crystal; space group; case; theory; result
HfNbNi₂; P4/mmm; -; PBE; theoretical band-gap energy 0.00 eV
Ga₂In₂AsSb₃; Pm; -; r2SCAN; formation enthalpy -0.26 eV atom⁻¹
TaSnS4; P-3m1; -; optB88-vdW; volume per atom 21.4 Å3/atom
NiAu₃Pb₂; Pmna; -; PBE; maximum atom-resolved spin moment 0.320 μB
W2SSeTe2; P3m1; -3% biaxial strain in the (0001) plane; GLLB-SC; hole conductivity effective mass (directional harmonic mean) 1.323 m0
TaTi₂Co₆; C222; -; EAM (force field); volume per atom 13.2 Å3/atom
Al4SbAs3; Pmm2; -; revPBE; theoretical min. direct gap 0.949 eV
NbMo₃S₈; Imm2; biaxial ε∥ = +2.4%, (010) plane; GFN1-xTB (tight binding); theoretical band-gap energy 0.00 eV
Y₂Zn₁₇; R-3m; +1.2% [0001] uniaxial strain; LDA; density of electronic states g(E) within roughly 0.4 eV on either side of the Fermi level 0.232 states/eV per atom
TlI; Cmcm; -; optB88-vdW; "shear modulus (VRH average) 7.13 GPa; polycrystalline Young's modulus (Hill) 18.73 GPa; Poisson's ratio (Voigt–Reuss–Hill average) 0.314"
W3MoS8; P-6m2; -; GFN1-xTB (tight binding); electron band mass 0.89 m0
Na₃PBr₆; Fm-3m; pressurized to 1 GPa; GLLB-SC; theoretical min. direct gap 3.667 eV
FeSi-type RuSi; P213; -; PET-OMat-S (machine-learned potential); "shear modulus (VRH average) 86.82 GPa; polycrystalline Young's modulus (Hill) 226.3 GPa; elastic tensor component C11 260.4 GPa; elastic tensor component C12 157.6 GPa; elastic tensor component C44 123.3 GPa; Poisson's ratio (Voigt–Reuss–Hill average) 0.303"
ScAlN2; P4/mmm; -; LAK; theoretical min. direct gap 1.438 eV
Ti₂Ru₃RhAl₂; P4/mmm; -; r2SCAN; volume per atom 14.0 Å3/atom
BaSrTi₂O₆; Fm-3m; +1.5% axial strain along [111] at fixed cross-section; PBEsol; electron band mass 0.56 m0
PdNi₃Ge₄; Pm; -; optB88-vdW; density of electronic states g(E) within roughly 0.2 eV on either side of the Fermi level 0.347 states/eV per atom
Zn₄Se₂STe; Pm; biaxial ε∥ = -1.5%, (010) plane; PBEsol; "hole conductivity effective mass (directional harmonic mean) 0.239 m0; strain energy 4.321 meV atom⁻¹; mean in-plane stress σ∥ (positive = tensile) -1.825 GPa"
Mo₃InS₃; P6₃/m; -; PET-OMAD-S (machine-learned potential); "elastic tensor component C44 29.38 GPa; Poisson's ratio (Voigt–Reuss–Hill average) 0.213; vL (polycrystal) 3.485 km/s; S-wave velocity of the polycrystalline material 2.104 km/s; Debye temperature ΘD from the average sound velocity 259.5 K"
BaFeO₃; P6₃/mmc; -; PBEsol; theoretical band-gap energy 0.00 eV
Mg4HfSnO8; P2/m; -; r2SCAN; mean Mg-site bond distance (CN = 6) 2.141 Å
TlScS₂; P6₃/mmc; biaxial ε∥ = +1%, (0001) plane; HSE06; theoretical min. direct gap 2.479 eV
ScTiBiAlO₆; R3; biaxial ε∥ = +1.6%, (0001) plane; PBEsol; "a-axis length 5.478 Å; cell parameter along the c axis 13.31 Å; crystallographic density Dx 6.117 g/cm3; mean nearest-neighbour (NN) spacing 1.996 Å; shortest Bi–neighbor distance in the first coordination shell 2.290 Å; longest Bi–neighbour distance in the first coordination sphere 2.290 Å"
Pt₃Ni₅Si₄; P3m1; biaxial ε∥ = +1.5%, (10-10) plane; PBEsol; "density of electronic states g(E) within roughly 0.4 eV on either side of the Fermi level 0.416 states/eV per atom; strain energy 2.939 meV atom⁻¹; mean in-plane stress σ∥ (positive = tensile) 2.775 GPa"